When a Ti dopant on a Hf site (Ti_Hf) in hafnon (HfSiO4) (charge -1, spin 1/2, about D2d symmetry, nucleus: O with 1 Si at 1.62 Å and 2 Hf at 2.12 to 2.25 Å, 4.05 Å from the atom with the most spin, mean of 8 alike) is calculated with DD-PBE0 on HSE06 geometries (remark: the sign means little, as η is near 1), the quadrupolar coupling constant χ of oxygen-17 is -2.85 MHz.

When a Ni dopant on a Zr site (Ni_Zr) in m-ZrO2 (charge -1, spin 1/2, about C1 symmetry, nucleus: O with 3 Zr at 2.10 to 2.21 Å and 1 Ni at 2.17 Å, 2.17 Å from the atom with the most spin) is calculated with r2SCAN on HSE06 geometries, the quadrupolar coupling constant χ of oxygen-17 is -1.85 MHz and the spin-up minus spin-down electron count in the atom's Voronoi cell is 0.068 electrons.